{"formula": "MoReS₃Se", "sg": "Pmm2", "case": "(010) in-plane biaxial strain of -2.4%", "xc": "rev-vdW-DF2", "d_max from Se to its first coordination shell [Å]": 2.542, "lattice strain perpendicular to the (010) planes [%]": 1.617}
{"formula": "CuFeSeTe", "sg": "Pmm2", "case": "-0.8% biaxial strain in the (001) plane", "xc": "rev-vdW-DF2", "d_max from Se to its first coordination shell [Å]": 2.421, "lattice strain perpendicular to the (001) planes [%]": 0.729}
{"formula": "Zr₂TiSSe₅", "sg": "Cm", "case": "at a pressure of 4 GPa", "xc": "r²SCAN+D3(BJ)", "d_max from Se to its first coordination shell [Å]": 2.666, "ΔV/V [%]": -8.535}
{"formula": "W2Mo2S7Se", "sg": "Pm", "case": "-1.5% biaxial strain in the (001) plane", "xc": "PBE+D3(BJ)", "d_max from Se to its first coordination shell [Å]": 2.517, "lattice strain perpendicular to the (001) planes [%]": 0.808}
{"formula": "ordered WSe₁.₅Te₀.₅", "sg": "Imm2", "xc": "PBE+D3(BJ)", "d_max from Se to its first coordination shell [Å]": 2.549}
{"formula": "TlAg3Se2", "sg": "C2/m", "case": "-1.6% biaxial strain in the (001) plane", "xc": "DFT-r2SCAN", "d_max from Se to its first coordination shell [Å]": 2.773, "lattice strain perpendicular to the (001) planes [%]": 2.518}
{"formula": "Zr₃Se₂S₄", "sg": "P1̄", "case": "(001) in-plane biaxial strain of +0.5%", "xc": "r²SCAN+D3(BJ)", "d_max from Se to its first coordination shell [Å]": 2.695, "lattice strain perpendicular to the (001) planes [%]": -0.232}
{"formula": "In₄Se₃", "sg": "Pnnm", "xc": "DFT-PBEsol", "d_max from Se to its first coordination shell [Å]": 3.116}
{"formula": "ordered Cd₀.₅Hg₀.₅Se₀.₂₅S₀.₂₅Te₀.₅", "sg": "Pmm2", "case": "(010) in-plane biaxial strain of -0.75%", "xc": "DFT-PBEsol", "d_max from Se to its first coordination shell [Å]": 2.697, "lattice strain perpendicular to the (010) planes [%]": 0.740}
{"formula": "ordered Sn₀.₅Ge₀.₅S₀.₂₅Se₀.₇₅", "sg": "Pm", "case": "at a pressure of 2 GPa", "xc": "rev-vdW-DF2", "d_max from Se to its first coordination shell [Å]": 2.808, "ΔV/V [%]": -5.316}
{"formula": "PtSSe", "sg": "C2/m", "case": "(001) in-plane biaxial strain of -2.4%", "xc": "PBE+D3(BJ)", "d_max from Se to its first coordination shell [Å]": 2.518, "lattice strain perpendicular to the (001) planes [%]": 0.246}
{"formula": "In4Te2SeS", "sg": "Fmm2", "case": "+1% biaxial strain in the (010) plane", "xc": "DFT-PBEsol", "d_max from Se to its first coordination shell [Å]": 2.641, "lattice strain perpendicular to the (010) planes [%]": -0.638}
{"formula": "ordered W₀.₇₅Mo₀.₂₅Te₀.₂₅Se₁.₇₅", "sg": "Pm", "case": "(001) in-plane biaxial strain of -1.5%", "xc": "PBE+D3(BJ)", "d_max from Se to its first coordination shell [Å]": 2.634, "lattice strain perpendicular to the (001) planes [%]": 1.418}
{"formula": "MgCd3S2Se2", "sg": "Amm2", "case": "+2.4% biaxial strain in the (010) plane", "xc": "DFT-PBEsol", "d_max from Se to its first coordination shell [Å]": 2.635, "lattice strain perpendicular to the (010) planes [%]": -2.285}
{"formula": "TaPt3Se8", "sg": "P2/m", "case": "+3.6% biaxial strain in the (100) plane", "xc": "PBE+D3(BJ)", "d_max from Se to its first coordination shell [Å]": 2.631, "lattice strain perpendicular to the (100) planes [%]": -5.311}
{"formula": "ordered Hg₀.₂₅Zn₀.₇₅S₀.₅Se₀.₅", "sg": "Amm2", "case": "(010) in-plane biaxial strain of -1%", "xc": "DFT-PBEsol", "d_max from Se to its first coordination shell [Å]": 2.580, "lattice strain perpendicular to the (010) planes [%]": 0.876}